We ran DFT (PBEsol) on monoclinic aluminum niobate (uniaxial strain ∥ [010]: +1.5%) (remark: doubtful) and found that its hole mass (harmonic mean over directions) is 2.943 m_e.
When CsK2MnS4 (space group I-42m) is calculated with DFT (PBEsol) (remark: doubtful), the hole mass (harmonic mean over directions) is 2.233 m_e.
We ran DFT (PBEsol) on magnesium acetylide (MgC2) (space group P42/mnm) (under biaxial strain of +1.5% in the (110) plane) (remark: doubtful) and found that its hole mass (harmonic mean over directions) is 1.515 m_e.
We ran r2SCAN meta-GGA on tantalum pentoxide (Ta2O5) (space group C2/m) (under biaxial strain of -2.25% in the (010) plane) and found that its hole mass (harmonic mean over directions) is 1.261 m_e, its energy relative to the unstrained cell is 8.763 meV/atom and its mean in-plane stress, positive in tension is -3.344 GPa.
Experimentally, unstrained CdTe (F-43m) has a hole mass of 0.72 m_e. We ran MVS on CdTe (space group P42/mnm) (+1.12% shear strain between [001] and [110]) and found that its hole mass (harmonic mean over directions) is 0.420 m_e.
When Ca3Nb2O8 (space group R-3m) is calculated with HSE06 hybrid DFT (remark: doubtful), the hole mass (harmonic mean over directions) is 1.805 m_e.
We ran r2SCAN+D4 on Cs2H2SSe (space group P-1) (remark: doubtful) and found that its hole mass (harmonic mean over directions) is 1.157 m_e.
When CdAl2O4 (space group Imma) is calculated with r2SCAN meta-GGA, the hole mass (harmonic mean over directions) is 1.140 m_e, the shear modulus (Hill average) is 91.33 GPa, the Young's modulus (Hill average) is 237.5 GPa, the Poisson's ratio (Hill average) is 0.300 and the longitudinal speed of sound in a polycrystal is 7.858 km/s.